| formula | case | method | remark | result |
|---|---|---|---|---|
| a-InGaZnO4 (6.9 OH/nm²) | band of the C-C stretch of CH3 bonded to C (mixed with the O-C stretch of CH bonded to two C and O; the lower in wavenumber of 2 such; one mode per cell) at the reacting site before the step O-AlMe(OiPr)* + H2O → O-Al(OH)(OiPr)* + CH4 (earlier: AlMe2(OiPr) monomer binds at O-H and loses Me as CH4), 1.2 nm² cell | r²SCAN+rVV10 | such values missed their lab check in r2SCAN+rVV10; one small patch, and a learned potential made the glass | harmonic wavenumber 840 cm^-1; ω_harm (D in place of H) 729 cm^-1 |
| Ge(110), with one H on each top Ge atom | etch step (*Ge)(*GeH)2Ge(CH3) + HCl(g) → (*Ge)(*GeH)GeCl(CH3) + *GeH2 (HCl breaking the Ge-Ge chain bond), 1.36 nm² cell | rev-vdW-DF2//r²SCAN+rVV10 | r2SCAN+rVV10 missed its lab check on barriers; a lower path may exist | activation barrier relative to the adsorbed reactants 1.70 eV; TS energy relative to isolated reactants 1.55 eV; activation energy of the reverse reaction 0.36 eV; largest energy rise from any state to a later one on the reaction profile (overall barrier) 1.70 eV |
| the aqueous oxidation of the Si-H bond of Si(OSiH3)3-H (a cluster model of silicon's native oxide) by Br2 | 3 further explicit waters, etchant at 1 mol/L, one-step oxidation | PBE0-D3(BJ)/SMD//B3LYP-D4 | this method missed its lab check; the change with temperature is unreliable | log10 k (Eyring, per bond, k in s⁻¹, 80 °C, 1 M etchant) 2.4 |
| Si(100)-(2×1), with one H on each dimer atom | band of the bend of SiH bonded to three Si (8 modes per cell) at the reacting site after the step Si-H* + Ru(EtCp)(dmpd) → Si-Ru(EtCp)* + Hdmpd (dmpd = 2,4-dimethylpentadienyl), 1.2 nm² cell | DFT-PBEsol | not checked against measurements; the product may have lower forms; rough, from few k-points | IR intensity per cell summed over both in-plane directions 2200 km/mol |